Compound, Space group, Case, Method, Remark, Result
ordered Hf₀.₅Zr₀.₅O₂, Pc, "Al at the Zr position neighboring Ti at the Hf position, ordered alloy, ground-state structure in each charge state", DFT-HSE06, the supercell may bias an open shell's anisotropy; a doubtful electronic state; it may have changed its form; not checked against measurements, "change in formation energy at a hydrostatic volume change of -1.5% (charge -2, Fermi level at the valence band top) -46 meV"
zinc-blende InP, F-43m, "Cd on In's site next to Si on In's site, in its lowest form at each charge", DFT-HSE06, -, change in formation energy at a hydrostatic volume change of -1.5% (charge 0) -116 meV; change in formation energy at a hydrostatic volume change of +1.5% (charge 0) 110 meV; change in formation energy at -2% biaxial strain in the (001) plane in the most favourable orientation (charge 0) -154 meV; change in formation energy at +2% biaxial strain in the (001) plane in the most favourable orientation (charge 0) 119 meV; change in formation energy at -1% strain under uniaxial stress along [110] in the most favourable orientation (charge 0) -37 meV; change in formation energy at +1% strain under uniaxial stress along [110] in the most favourable orientation (charge 0) 28 meV
monoclinic hafnium(IV) oxide, P2₁/c, "In at the Hf position neighboring a Cu interstitial, global-minimum configuration found for each charge state", DFT-HSE06, not checked against measurements, change in formation energy at a hydrostatic volume change of -1.5% (charge 0) 159 meV; change in formation energy at a hydrostatic volume change of +1.5% (charge 0) -170 meV; change in formation energy at -2% biaxial strain in the (001) plane (charge 0) 271 meV; change in formation energy at +2% biaxial strain in the (001) plane (charge 0) -295 meV; change in formation energy at -1% strain under uniaxial stress along [100] (charge 0) 59 meV; change in formation energy at +1% strain under uniaxial stress along [100] (charge 0) -61 meV
diamond (carbon), -, "substitutional Be neighboring substitutional Sn, global-minimum configuration found for each charge state", DFT-HSE06, -, change in formation energy at a hydrostatic volume change of -1.5% (charge 0) 698 meV; change in formation energy at a hydrostatic volume change of +1.5% (charge 0) -684 meV; change in formation energy at -2% biaxial strain in the (001) plane in the most favourable orientation (charge 0) 1621 meV; change in formation energy at +2% biaxial strain in the (001) plane in the most favourable orientation (charge 0) -1621 meV; change in formation energy at -1% strain under uniaxial stress along [110] in the most favourable orientation (charge 0) 281 meV; change in formation energy at +1% strain under uniaxial stress along [110] in the most favourable orientation (charge 0) -514 meV
HfSiO4, I41/amd, "N on O's site next to Si on Hf's site, in its lowest form at each charge", DFT-HSE06, the supercell may bias an open shell's anisotropy; not checked against measurements, change in formation energy at a hydrostatic volume change of -1.5% (charge 0) -234 meV; change in formation energy at -2% biaxial strain in the (001) plane (charge 0) -898 meV; change in formation energy at -1% strain under uniaxial stress along [100] in the most favourable orientation (charge 0) -231 meV
alpha-quartz silicon(IV) oxide, -, "Al at the Si position neighboring C at the Si position, global-minimum configuration found for each charge state", DFT-HSE06, the supercell may bias an open shell's anisotropy; not checked against measurements, change in formation energy at a hydrostatic volume change of -1.5% (charge 0) 1 meV; change in formation energy at a hydrostatic volume change of +1.5% (charge 0) 0 meV; change in formation energy at -2% biaxial strain in the (001) plane (charge 0) 22 meV; change in formation energy at +2% biaxial strain in the (001) plane (charge 0) -28 meV; change in formation energy at -1% strain under uniaxial stress along [100] in the most favourable orientation (charge 0) -28 meV; change in formation energy at +1% strain under uniaxial stress along [100] in the most favourable orientation (charge 0) -27 meV
α-germanium, -, "substitutional Bi neighboring a H interstitial, global-minimum configuration found for each charge state", DFT-HSE06, -, change in formation energy at a hydrostatic volume change of -1.5% (charge 0) 128 meV; change in formation energy at a hydrostatic volume change of +1.5% (charge 0) -125 meV; change in formation energy at -2% biaxial strain in the (001) plane in the most favourable orientation (charge 0) 218 meV; change in formation energy at +2% biaxial strain in the (001) plane in the most favourable orientation (charge 0) -222 meV; change in formation energy at -1% strain under uniaxial stress along [110] in the most favourable orientation (charge 0) 43 meV; change in formation energy at +1% strain under uniaxial stress along [110] in the most favourable orientation (charge 0) -65 meV
diamond cubic elemental silicon, Fd3̄m, "substitutional Bi neighboring substitutional Pt, global-minimum configuration found for each charge state", DFT-HSE06, the spin is unsure, "change in formation energy at a hydrostatic volume change of -1.5% (charge +1, Fermi level at the valence band top) 128 meV; change in formation energy at a hydrostatic volume change of +1.5% (charge +1, Fermi level at the valence band top) -125 meV; change in formation energy at +2% biaxial strain in the (001) plane in the most favourable orientation (charge +1, Fermi level at the valence band top) -180 meV; change in formation energy at -1% strain under uniaxial stress along [110] in the most favourable orientation (charge +1, Fermi level at the valence band top) 58 meV"
rock-salt magnesium monoxide, -, "N at the O position neighboring Sc at the Mg position, global-minimum configuration found for each charge state", DFT-HSE06, the supercell may bias an open shell's anisotropy; not checked against measurements, "change in formation energy at a hydrostatic volume change of -1.5% (charge +1, Fermi level at the valence band top) 118 meV; change in formation energy at a hydrostatic volume change of +1.5% (charge +1, Fermi level at the valence band top) -112 meV; change in formation energy at -2% biaxial strain in the (001) plane in the most favourable orientation (charge +1, Fermi level at the valence band top) 268 meV; change in formation energy at +2% biaxial strain in the (001) plane in the most favourable orientation (charge +1, Fermi level at the valence band top) -172 meV; change in formation energy at -1% strain under uniaxial stress along [110] in the most favourable orientation (charge +1, Fermi level at the valence band top) 45 meV; change in formation energy at +1% strain under uniaxial stress along [110] in the most favourable orientation (charge +1, Fermi level at the valence band top) -32 meV"
zinc-blende GaAs, F-43m, "Ga on As's site next to a vacancy of As, in its lowest form at each charge", DFT-HSE06, -, "change in formation energy at a hydrostatic volume change of -1.5% (charge +1, Fermi level at the valence band top) 158 meV; change in formation energy at a hydrostatic volume change of +1.5% (charge +1, Fermi level at the valence band top) -165 meV; change in formation energy at -2% biaxial strain in the (001) plane in the most favourable orientation (charge +1, Fermi level at the valence band top) 184 meV; change in formation energy at +2% biaxial strain in the (001) plane in the most favourable orientation (charge +1, Fermi level at the valence band top) -191 meV; change in formation energy at -1% strain under uniaxial stress along [110] in the most favourable orientation (charge +1, Fermi level at the valence band top) 65 meV; change in formation energy at +1% strain under uniaxial stress along [110] in the most favourable orientation (charge +1, Fermi level at the valence band top) -46 meV"
monoclinic ZrO2, P21/c, "La on Zr's site next to interstitial H, in its lowest form at each charge", DFT-HSE06, not checked against measurements, change in formation energy at a hydrostatic volume change of -1.5% (charge 0) 304 meV; change in formation energy at a hydrostatic volume change of +1.5% (charge 0) -320 meV; change in formation energy at -2% biaxial strain in the (001) plane (charge 0) 450 meV; change in formation energy at +2% biaxial strain in the (001) plane (charge 0) -551 meV; change in formation energy at -1% strain under uniaxial stress along [100] (charge 0) 108 meV; change in formation energy at +1% strain under uniaxial stress along [100] (charge 0) -120 meV
rutile germanium(IV) oxide, -, "Sc at the Ge position, global-minimum configuration found for each charge state", DFT-HSE06, not checked against measurements, "change in formation energy at a hydrostatic volume change of -1.5% (charge -1, Fermi level at the valence band top) 212 meV; change in formation energy at a hydrostatic volume change of +1.5% (charge -1, Fermi level at the valence band top) -203 meV; change in formation energy at -2% biaxial strain in the (001) plane (charge -1, Fermi level at the valence band top) 342 meV; change in formation energy at +2% biaxial strain in the (001) plane (charge -1, Fermi level at the valence band top) -246 meV; change in formation energy at -1% strain under uniaxial stress along [100] (charge -1, Fermi level at the valence band top) 46 meV; change in formation energy at +1% strain under uniaxial stress along [100] (charge -1, Fermi level at the valence band top) -35 meV"
cubic scandium sesquioxide, Ia3̄, "N at the O position neighboring a Sc-site vacancy, global-minimum configuration found for each charge state", DFT-HSE06, not checked against measurements, "change in formation energy at a hydrostatic volume change of -1.5% (charge +2, Fermi level at the valence band top) 68 meV; change in formation energy at a hydrostatic volume change of +1.5% (charge +2, Fermi level at the valence band top) -87 meV; change in formation energy at -2% biaxial strain in the (001) plane in the most favourable orientation (charge +2, Fermi level at the valence band top) 144 meV; change in formation energy at +2% biaxial strain in the (001) plane in the most favourable orientation (charge +2, Fermi level at the valence band top) -35 meV; change in formation energy at -1% strain under uniaxial stress along [110] in the most favourable orientation (charge +2, Fermi level at the valence band top) 8 meV; change in formation energy at +1% strain under uniaxial stress along [110] in the most favourable orientation (charge +2, Fermi level at the valence band top) -21 meV"
rhombohedral lanthanum aluminium oxide, -, "F at the O position neighboring Sr at the La position, global-minimum configuration found for each charge state", DFT-HSE06, "rough, as the host's stress is far from linear; the supercell may bias an open shell's anisotropy; depends on the cell's size; not checked against measurements", "change in formation energy at a hydrostatic volume change of -1.5% (charge +1, Fermi level at the valence band top) 23 meV; change in formation energy at a hydrostatic volume change of +1.5% (charge +1, Fermi level at the valence band top) -28 meV; change in formation energy at +1% strain under uniaxial stress along [100] in the most favourable orientation (charge +1, Fermi level at the valence band top) -6 meV"
zinc-blende GaSb, F-43m, "Zn on Ga's site next to interstitial H, in its lowest form at each charge", DFT-HSE06, not checked against measurements, change in formation energy at a hydrostatic volume change of -1.5% (charge 0) 60 meV; change in formation energy at a hydrostatic volume change of +1.5% (charge 0) -59 meV; change in formation energy at +2% biaxial strain in the (001) plane in the most favourable orientation (charge 0) -99 meV; change in formation energy at -1% strain under uniaxial stress along [110] in the most favourable orientation (charge 0) 18 meV; change in formation energy at +1% strain under uniaxial stress along [110] in the most favourable orientation (charge 0) -29 meV
wurtzite ZnO, P63mc, "Al on Zn's site next to Li on Zn's site, in its lowest form at each charge", DFT-HSE06, not checked against measurements, change in formation energy at a hydrostatic volume change of -1.5% (charge 0) -98 meV; change in formation energy at a hydrostatic volume change of +1.5% (charge 0) 87 meV; change in formation energy at -2% biaxial strain in the (001) plane (charge 0) -146 meV; change in formation energy at +2% biaxial strain in the (001) plane (charge 0) 129 meV; change in formation energy at -1% strain under uniaxial stress along [100] in the most favourable orientation (charge 0) -20 meV; change in formation energy at +1% strain under uniaxial stress along [100] in the most favourable orientation (charge 0) 18 meV
α-gallium mononitride, -, "B at the Ga position neighboring Be at the Ga position, global-minimum configuration found for each charge state", DFT-HSE06, the pair may not be bound; not checked against measurements, "change in formation energy at a hydrostatic volume change of -1.5% (charge -1, Fermi level at the valence band top) -382 meV; change in formation energy at a hydrostatic volume change of +1.5% (charge -1, Fermi level at the valence band top) 362 meV; change in formation energy at -2% biaxial strain in the (001) plane (charge -1, Fermi level at the valence band top) -912 meV; change in formation energy at +2% biaxial strain in the (001) plane (charge -1, Fermi level at the valence band top) 657 meV; change in formation energy at -1% strain under uniaxial stress along [100] in the most favourable orientation (charge -1, Fermi level at the valence band top) -188 meV; change in formation energy at +1% strain under uniaxial stress along [100] in the most favourable orientation (charge -1, Fermi level at the valence band top) 100 meV"
zinc-blende aluminium arsenide, F4̄3m, "Be at the Al position, global-minimum configuration found for each charge state", DFT-HSE06, not checked against measurements, "change in formation energy at a hydrostatic volume change of -1.5% (charge -1, Fermi level at the valence band top) -82 meV; change in formation energy at a hydrostatic volume change of +1.5% (charge -1, Fermi level at the valence band top) 76 meV; change in formation energy at -2% biaxial strain in the (001) plane (charge -1, Fermi level at the valence band top) -189 meV; change in formation energy at +2% biaxial strain in the (001) plane (charge -1, Fermi level at the valence band top) -21 meV; change in formation energy at -1% strain under uniaxial stress along [110] (charge -1, Fermi level at the valence band top) -89 meV; change in formation energy at +1% strain under uniaxial stress along [110] (charge -1, Fermi level at the valence band top) -5 meV"
cubic yttrium sesquioxide, Ia3̄, "Ge at the Y position neighboring Zr at the Y position, global-minimum configuration found for each charge state", DFT-HSE06, not checked against measurements, change in formation energy at a hydrostatic volume change of -1.5% (charge 0) -47 meV; change in formation energy at a hydrostatic volume change of +1.5% (charge 0) 37 meV; change in formation energy at -2% biaxial strain in the (001) plane in the most favourable orientation (charge 0) -167 meV; change in formation energy at +2% biaxial strain in the (001) plane in the most favourable orientation (charge 0) -91 meV; change in formation energy at -1% strain under uniaxial stress along [110] in the most favourable orientation (charge 0) -65 meV; change in formation energy at +1% strain under uniaxial stress along [110] in the most favourable orientation (charge 0) -23 meV
alpha-Al2O3, R-3c, "C on Al's site next to Si on Al's site, in its lowest form at each charge", DFT-HSE06, not checked against measurements, change in formation energy at a hydrostatic volume change of -1.5% (charge 0) -82 meV; change in formation energy at a hydrostatic volume change of +1.5% (charge 0) 70 meV; change in formation energy at -2% biaxial strain in the (001) plane (charge 0) -372 meV; change in formation energy at +2% biaxial strain in the (001) plane (charge 0) 310 meV; change in formation energy at -1% strain under uniaxial stress along [100] (charge 0) -63 meV; change in formation energy at +1% strain under uniaxial stress along [100] (charge 0) 56 meV
alpha-beryllium monoxide, -, "B at the Be position neighboring F at the O position, global-minimum configuration found for each charge state", DFT-HSE06, not checked against measurements, "change in formation energy at a hydrostatic volume change of -1.5% (charge +1, Fermi level at the valence band top) 63 meV; change in formation energy at a hydrostatic volume change of +1.5% (charge +1, Fermi level at the valence band top) -64 meV; change in formation energy at -2% biaxial strain in the (001) plane (charge +1, Fermi level at the valence band top) 208 meV; change in formation energy at +2% biaxial strain in the (001) plane (charge +1, Fermi level at the valence band top) -130 meV; change in formation energy at -1% strain under uniaxial stress along [100] in the most favourable orientation (charge +1, Fermi level at the valence band top) -30 meV; change in formation energy at +1% strain under uniaxial stress along [100] in the most favourable orientation (charge +1, Fermi level at the valence band top) -56 meV"
4H-carborundum, -, "Cl at the C position neighboring N at the C position, global-minimum configuration found for each charge state", DFT-HSE06, not checked against measurements, "change in formation energy at a hydrostatic volume change of -1.5% (charge +1, Fermi level at the valence band top) 270 meV; change in formation energy at a hydrostatic volume change of +1.5% (charge +1, Fermi level at the valence band top) -267 meV; change in formation energy at -2% biaxial strain in the (001) plane (charge +1, Fermi level at the valence band top) 714 meV; change in formation energy at +2% biaxial strain in the (001) plane (charge +1, Fermi level at the valence band top) -623 meV; change in formation energy at -1% strain under uniaxial stress along [100] in the most favourable orientation (charge +1, Fermi level at the valence band top) 121 meV; change in formation energy at +1% strain under uniaxial stress along [100] in the most favourable orientation (charge +1, Fermi level at the valence band top) -231 meV"
CuAu-I ordered In₀.₅Ga₀.₅As, -, "Si at the In position neighboring Zn at the Ga position, ordered alloy, ground-state structure in each charge state", DFT-HSE06, not checked against measurements, change in formation energy at a hydrostatic volume change of -1.5% (charge 0) -96 meV; change in formation energy at a hydrostatic volume change of +1.5% (charge 0) 91 meV; change in formation energy at -2% biaxial strain in the (001) plane (charge 0) -91 meV; change in formation energy at +2% biaxial strain in the (001) plane (charge 0) 86 meV; change in formation energy at -1% strain under uniaxial stress along [100] of the tetragonal cell (charge 0) -22 meV; change in formation energy at +1% strain under uniaxial stress along [100] of the tetragonal cell (charge 0) 21 meV
2H-aluminium nitride, -, "Mg at the Al position neighboring Zr at the Al position, global-minimum configuration found for each charge state", DFT-HSE06, not checked against measurements, "change in formation energy at a hydrostatic volume change of -1.5% (charge +1, Fermi level at the valence band top) 271 meV; change in formation energy at a hydrostatic volume change of +1.5% (charge +1, Fermi level at the valence band top) -265 meV; change in formation energy at -2% biaxial strain in the (001) plane (charge +1, Fermi level at the valence band top) 577 meV; change in formation energy at +2% biaxial strain in the (001) plane (charge +1, Fermi level at the valence band top) -592 meV; change in formation energy at -1% strain under uniaxial stress along [100] in the most favourable orientation (charge +1, Fermi level at the valence band top) 97 meV; change in formation energy at +1% strain under uniaxial stress along [100] in the most favourable orientation (charge +1, Fermi level at the valence band top) -106 meV"